First-principles data

Ruddlesden-Popper barium orthostannate [I4/mmm, no. 139], (0 0 1) face, 19.9-Å-thick slab / PBEsol / electron affinity: 1.29 eV
AlGaB4N6 [Pm, no. 6], neutral B vacancy defect (Vac_B) (site 3 of 4), 24-site supercell, all Δμ = 0 relative to the elemental phases / r2SCAN / formation energy: 7.25 eV
Li2NbBiO6 [R-3, no. 148], (11-20) face, 10.4-Å-thick slab / vdW-DF-cx (remark: doubtful: it includes the strain energy of another functional's geometry) / surface energy: 1.13 J/m²
YScIn2N4 [R-3m] / LDA / calculated band gap: 1.88 eV
TaWS4 [Pmma] / PBE+D3(BJ) / bulk modulus: 61 GPa
ordered Hf0.25Ti0.75Si [Pm, no. 6] / PBE+rVV10L / density of states within about 0.4 eV of the Fermi level: 0.395 states/eV per atom
AsP [R3m], (11-20) surface, 5.4 Å film / PBE+D3(BJ) / ionization energy: 4.91 eV
TaWMo2Se8 [P3m1], Br substituting for Se (site 5 of 8), 1 in 24 / PBE+D3(BJ) / lattice constant a: 3.314 Å / lattice constant c: 25.46 Å / mean distance from the doped site to its 3 nearest neighbours: 2.638 Å / change in volume per atom: 0.094 %
rhombohedral BFO [R3c, no. 161] / PBEsol / largest spin moment on one atom: 3.389 μB; vs experimental value: ordered moment 3.8 μB (for Fe, approximate)
CsCl-type LiPd [Pm-3m], (110) surface, 6.2 Å film / revPBE / calculated band gap: 0.00 eV
AuAgIn [F-43m, no. 216], (1 1 0) face, 6.8-Å-thick slab / PBEsol (remark: doubtful) / density of states within about 0.2 eV of the Fermi level: 0.331 states/eV per atom
Nb3CP2 [R32, no. 155], neutral C antisite on the P site (C_P), 24-site supercell, all Δμ = 0 relative to the elemental phases / MACE-MPA-0 (machine-learned potential) / formation energy: 1.80 eV
LaYNb2O8 [C2, no. 5], neutral O vacancy defect (Vac_O) (site 2 of 4), 24-site supercell, all Δμ = 0 relative to the elemental phases / PBEsol / formation energy: 5.79 eV
TaVC2 [R-3m, no. 166], (11-20) face, 6.2-Å-thick slab / PBE / density of states within about 0.2 eV of the Fermi level: 0.562 states/eV per atom
beta-BaFe2S4 [I4/m, no. 87], neutral Ba vacancy defect (Vac_Ba), 28-site supercell, all Δμ = 0 relative to the elemental phases / PBE / formation energy: 5.48 eV
HfWN2 [P-3m1, no. 164], (10-10) face, 10.1-Å-thick slab / PBEsol / calculated band gap: 0.00 eV
CoNi2Si6 [P-3m1, no. 164], (10-10) face, 13.2-Å-thick slab / LDA (remark: doubtful) / density of states within about 0.2 eV of the Fermi level: 0.317 states/eV per atom
ordered Ga0.75Al0.25As [Cm, no. 8], (0 1 0) face, 10.2-Å-thick slab / PBE+D3(BJ) (remark: doubtful: it includes the strain energy of another functional's geometry) / surface energy: 0.88 J/m²
silicon, (1 1 1) face, 15.8-Å-thick slab passivated with hydrogen / LDA / ionization energy: 4.83 eV
iron [Fm-3m, no. 225], (1 1 1) face, 3.9-Å-thick slab / EAM (force field) / surface energy: 2.16 J/m²; vs experimental value: Fe (α (bcc), Im-3m): mean surface energy 2.2 J/m²
rhombohedral antimony, (0001) face, 14.7-Å-thick slab / PW91 / work function: 4.26 eV; vs experimental value: Sb (R-3m): work function 4.7 eV
Ni3In2Bi2 [C2/m], (110) surface, 11.9 Å film / PBEsol / work function: 4.04 eV
Ta2S5 [C2/m, no. 12], nanosheet, thickness of 2 layers / PBE+D3(BJ) / cleavage energy: 0.46 J/m²
MoRu [P-6m2, no. 187] / PET-OMAD-S (machine-learned potential) / formation energy: 0.06 eV per atom